Computed values

calcium indium phosphide (CaIn₂P₂) (P6₃/mmc) by r2SCAN → 5s orbital population per In atom (occupied states) 1.1, mean energy of the filled indium 5s states measured from the valence band edge -6.32 eV, 5p orbital population per In atom (occupied states) 1.8, 3p orbital population per P atom (occupied states) 4.2, mean energy of the filled phosphorus 3p states measured from the valence band edge -3.07 eV
lithium ruthenium hydride (Li₃RuH₇) (P4₂/mnm) by r2SCAN → 4d orbital population per Ru atom (occupied states) 7.6, mean energy of the filled ruthenium 4d states measured from the valence band edge -1.73 eV, 1s orbital population per H atom (occupied states) 1.2, mean energy of the filled hydrogen 1s states measured from the valence band edge -3.07 eV
yttrium nickel germanide (YNiGe) (Imm2) by r2SCAN → 4p orbital population per Ge atom (occupied states) 3.2, mean energy of the filled germanium 4p states measured from the Fermi level -2.90 eV
(SeCl3)(AsF6) (P21/c) by r2SCAN+rVV10 → 4s orbital population per As atom (occupied states) 0.6, mean energy of the filled arsenic 4s states measured from the valence band edge -9.00 eV, 4p orbital population per As atom (occupied states) 0.9, mean energy of the filled arsenic 4p states measured from the valence band edge -5.24 eV, 4p orbital population per Se atom (occupied states) 2.4, mean energy of the filled selenium 4p states measured from the valence band edge -4.08 eV
YAu₄Zn₆ intermetallic (P6̄m2) by r2SCAN → 4d orbital population per Y atom (occupied states) 2.3, mean energy of the filled yttrium 4d states measured from the Fermi level -2.42 eV, 5d orbital population per Au atom (occupied states) 9.7, mean energy of the filled gold 5d states measured from the Fermi level -5.18 eV, 3d orbital population per Zn atom (occupied states) 10, mean energy of the filled zinc 3d states measured from the Fermi level -7.60 eV
InGa4Sn (P6/mmm) by r2SCAN → 4p orbital population per Ga atom (occupied states) 2.1, mean energy of the filled gallium 4p states measured from the Fermi level -3.84 eV, 5s orbital population per Sn atom (occupied states) 1.6, mean energy of the filled tin 5s states measured from the Fermi level -6.12 eV, 5p orbital population per Sn atom (occupied states) 1.9, mean energy of the filled tin 5p states measured from the Fermi level -3.00 eV
C15H17N3OS (P-1) by r2SCAN+rVV10 → 2p orbital population per N atom (occupied states) 3.3, mean energy of the filled nitrogen 2p states measured from the valence band edge -5.55 eV, 3p orbital population per S atom (occupied states) 3.8, mean energy of the filled sulfur 3p states measured from the valence band edge -4.77 eV
BaAgSn₂ intermetallic (Cmcm) by r2SCAN → 5p orbital population per Sn atom (occupied states) 3.2, mean energy of the filled tin 5p states measured from the Fermi level -2.26 eV
C12H16Fe2N4O2S2 (Cc) by r2SCAN+rVV10 → 2p orbital population per C atom (occupied states) 2.7, mean energy of the filled carbon 2p states measured from the valence band edge -5.91 eV, 2p orbital population per O atom (occupied states) 4.5, mean energy of the filled oxygen 2p states measured from the valence band edge -6.41 eV, 3p orbital population per S atom (occupied states) 4.2, mean energy of the filled sulfur 3p states measured from the valence band edge -3.02 eV
Nb₃GeB (Cmcm) by r2SCAN → 2p orbital population per B atom (occupied states) 2.4, mean energy of the filled boron 2p states measured from the Fermi level -3.07 eV
Sc6TiS8 (Fm-3m) by r2SCAN → 3d orbital population per Sc atom (occupied states) 1.9, 3d orbital population per Ti atom (occupied states) 2.9, mean energy of the filled titanium 3d states measured from the Fermi level -2.19 eV, 3p orbital population per S atom (occupied states) 4.8, mean energy of the filled sulfur 3p states measured from the Fermi level -5.04 eV
La₃Mg₇In₄ intermetallic (C2/m) by r2SCAN → 5p orbital population per In atom (occupied states) 3.2, mean energy of the filled indium 5p states measured from the Fermi level -1.72 eV
C₁₀H₈Br₂CuI₂N₂ (C2/c) by r2SCAN+rVV10 → 2p orbital population per N atom (occupied states) 3.6, mean energy of the filled nitrogen 2p states measured from the valence band edge -6.00 eV, 1s orbital population per H atom (occupied states) 0.7, mean energy of the filled hydrogen 1s states measured from the valence band edge -6.60 eV, 3d orbital population per Cu atom (occupied states) 9.4, mean energy of the filled copper 3d states measured from the valence band edge -2.61 eV
actinium rhodium fluoride (AcRhF₇) (P2₁) by r2SCAN → 2p orbital population per F atom (occupied states) 5.5, mean energy of the filled fluorine 2p states measured from the valence band edge -3.53 eV
zinc gold fluoride (ZnAu₂F₁₂) (C2/c) by r2SCAN → 3d orbital population per Zn atom (occupied states) 9.9, mean energy of the filled zinc 3d states measured from the valence band edge -3.34 eV, 5d orbital population per Au atom (occupied states) 7.9, mean energy of the filled gold 5d states measured from the valence band edge -5.09 eV, 2p orbital population per F atom (occupied states) 5.5, mean energy of the filled fluorine 2p states measured from the valence band edge -2.32 eV
barium lanthanum cobalt oxide (BaLa₂Co₃O₉) (Cm) by r2SCAN+U → 3d orbital population per Co atom (occupied states) 6.9, mean energy of the filled cobalt 3d states measured from the Fermi level -4.67 eV, 2p orbital population per O atom (occupied states) 5.0, mean energy of the filled oxygen 2p states measured from the Fermi level -3.04 eV